- D019 Ni$_{3}$Zr, r²SCAN geometry: HSE06 + Boltzmann transport with a constant relaxation time (remark: the same calculation in r2SCAN missed its lab check on Hall coefficients for a constant mean free path; a component's sign depends on the scattering that is assumed; so anisotropic that a polycrystal's value can lie far from the mean) low-field Hall coefficient R$_{0}$ for H ∥ a at T = 295 K 12.8 ×10⁻¹⁰ m³/C, normal Hall coefficient at 295 K in a weak magnetic field parallel to c (negative for n-type conduction) 38.9 ×10⁻¹⁰ m³/C, direction-averaged initial slope dρ_H/dB of the ordinary Hall resistivity at 295 K (negative if electron-like) 21.5 ×10⁻¹⁰ m³/C
- gaseous FeBr, name: iron monobromide: r2SCAN-D4//ωB97X-D3(BJ) (remark: a ground state's spin is unsure) electronic energy of the S = 3/2 state relative to the S = 5/2 state 0.10 eV
- B-doped wurtzite AlN with B on 8.33% of cation sites, confined to alternate (0001) planes, Al$_{44}$B$_{4}$N$_{48}$ supercell, zero stress: r2SCAN+rVV10 density ρ 3.305 g/cm^3, ω$_{eff}$,⊥ of the polar phonons (⊥ c) 651 1/cm, effective polar-mode frequency along the c-axis 631 1/cm
- short-circuited WN(0001)/Hf$_{0.5}$Zr$_{0.5}$O$_{2}$(111)/WN(0001) capacitor with a polar Pca2_1 film and N-terminated electrodes, monodomain ordered-alloy ferroelectric 6 cation layers thick, NiAs-type WN constrained to its in-plane lattice, abrupt interfaces, polarization with respect to Fm-3m fluorite: TASK on r2SCAN+rVV10 geometries (remark: the same calculation in r2SCAN+rVV10 missed its lab check; an electrode reconstructed; includes any change in the interface's bonding) change in electron Schottky barrier height on polarization reversal (P away from minus toward the electrode) -0.63 eV